Calculated properties

| Compound | Space group | Case | Method | Remark | Result |
|---|---|---|---|---|---|
| PbReS2Se2 | P3m1 | - | rev-vdW-DF2 | - | V/N 22.4 Å³/atom |
| monoclinic Ge$_{2}$HfO$_{8}$Si | Pm | cell parameters taken from HfSn$_{2}$SiO$_{8}$ | PBE0@PBE | - | theoretical direct gap E$_{g}$,dir 3.083 eV |
| monoclinic N$_{3}$Nb$_{2}$Ta | Cm | - | DFT (PBE) | - | shortest center-to-vertex distance in the N coordination polyhedron 2.222 angstrom; maximum distance from N to its first-shell neighbors 2.247 angstrom |
| trigonal ordered MoS$_{1.5}$Se$_{0.5}$ | P3m1 | - | GW (G0W0@PBEsol) | - | theoretical direct gap E$_{g}$,dir 1.748 eV |
| rhombohedral Li$_{2}$O$_{3}$Sb$_{2}$Te$_{3}$ | R3 | -2% uniaxial deformation along [0001] | DFT (PBEsol) | - | V/N 20.4 Å³/atom |
| trigonal AlGaInP$_{3}$ | P3m1 | under biaxial strain of +2% in the (0001) plane | TASK | - | theoretical electronic band gap 1.95 eV |
| rhombohedral AsFMg$_{2}$ | R$\bar{3}$m | 10 GPa | hybrid DFT (HSE06) | - | theoretical electronic band gap 1.78 eV |
| tetragonal Al$_{5}$CuW$_{2}$ | P4/mmm | - | DFT (PBE) | - | crystal density 7.949 g/cm³; average nearest-neighbor distance 2.677 angstrom; cell parameter a 3.786 angstrom; lattice parameter c 8.251 angstrom; W-site bond length averaged over the 12 nearest neighbours 2.759 angstrom |
| cubic O$_{3}$SnSr | Pm$\bar{3}$m | 20 GPa | DFT (PBEsol) | doubtful | directionally averaged hole effective mass (harmonic mean) 0.915 m₀ |
| tetragonal AlCoGaPd | P4mm | - | DFT (PBEsol) | - | V/N 12.8 Å³/atom |
| trigonal CHfNNb | P3m1 | - | PET-OMAD-S (machine-learned potential) | - | incompressibility 265 GPa |
| trigonal SSeSn | P3m1 | +2.4% uniaxial deformation along [1$\bar{1}$00] | PBE+D3(BJ) | - | cell parameter a 3.817 angstrom; lattice parameter c 17.53 angstrom; crystal density 5.248 g/cm³; average nearest-neighbor distance 2.650 angstrom; shortest center-to-vertex distance in the S coordination polyhedron 2.602 angstrom; maximum distance from S to its first-shell neighbors 2.649 angstrom |